Calculated properties

Compound  Symmetry  Case  Theory  Remark  Highest phonon wavenumber at q = 0 (without LO–TO splitting) [1/cm]
ordered Sn0.5Ge0.25Si0.25  P3m1  -  PET-MAD-S 1.6 (machine-learned potential)  without LO-TO splitting  438
orthorhombic NiGe  Pnma  -3% biaxial strain in the (001) plane  r2SCAN  without LO-TO splitting  298
Sr3Ga2SnSi  Imm2  +2.25% shear strain between [001] and [100]  PBEsol  without LO-TO splitting  275
LaZrN2I  P21/m  at 2 GPa  PBEsol  without LO-TO splitting  668
Au3SbSeTe3  R3m  -  optB88-vdW  without LO-TO splitting  140
orthorhombic GeS  -  -1.6% uniaxial strain along [001]  LDA  doubtful: it relaxed to a cell whose proportions differ from the given one's by over 8%; without LO-TO splitting  312
PdSb2  Pnnm  -  PBEsol  without LO-TO splitting  207
Pb2ZnO3  Immm  -  PBEsol  without LO-TO splitting  498
VSi2  Fddd  -  PBEsol  without LO-TO splitting  480
MnPd5  P4/mmm  -  r2SCAN  not the ground state; without LO-TO splitting  241
Mg5ZnSe  P4/mmm  -  SevenNet-l3i5 (machine-learned potential)  without LO-TO splitting  274
inverse Heusler Fe2NiGa  -  -  HSE06  without LO-TO splitting  255
Sc2SbTe  R-3m  on the lattice of Sc2SbSe  HSE06  without LO-TO splitting  267
ScPtCd  I4mm  -  PET-OMat-S (machine-learned potential)  without LO-TO splitting  242
Zn4SSe2Te  Pmm2  -  r2SCAN  without LO-TO splitting  288
In2Ga2S5Se  C2  -  PBEsol  without LO-TO splitting  342
ε-Ti2N  -  -  HSE06  without LO-TO splitting  662
SnTiGe2Te2  P4mm  +2.4% uniaxial strain along [001]  HSE06  without LO-TO splitting  223
TiMnRhGe  F-43m  -  r2SCAN  without LO-TO splitting  266
K2Li2ZrSe4  C2/m  -  HSE06  without LO-TO splitting  421
Tl2PtBr5Cl  I4mm  -  PBEsol  without LO-TO splitting  318
ordered Hf0.5Ti0.5Ge2  Amm2  -  r2SCAN  without LO-TO splitting  258
AuIn4AlTe8  P-42m  -  r2SCAN  without LO-TO splitting  309
Pb4SnS3Se2  Imm2  -3% biaxial strain in the (100) plane  PBEsol  without LO-TO splitting  217
KNa2TlBrCl3  Pm  +3% biaxial strain in the (001) plane, other dimensions held  r2SCAN  without LO-TO splitting  159
CdAlGaSe3Te  P1  -  PBEsol  without LO-TO splitting  356
NaRhS2  R-3m  -  r²SCAN+D3(BJ)-ATM  without LO-TO splitting  331
TiPtAl  P63/mmc  +2.4% uniaxial strain along [11-20]  HSE06  without LO-TO splitting  342
V2Pd  P4/nmm  at 2 GPa  PET-OMat-S (machine-learned potential)  without LO-TO splitting  312
BiSbOS2  P4/nmm  -  LDA  without LO-TO splitting  483
Ga3AlPN3  Pm  -1.6% uniaxial strain along [100]  PBEsol  without LO-TO splitting  643
MgGa2SiP4  I-42m  -  PBEsol  without LO-TO splitting  468